formula & space group & system & method & calculated widest gap in the density of states around EF [eV] & calculated occupied-unoccupied gap [eV] \\
\hline
YSc2GaN4 & R3m & neutral Y-on-Ga antisite (site 2 of 2), 48-atom cell & DFT (r2SCAN) & 0.663 & 0.663 \\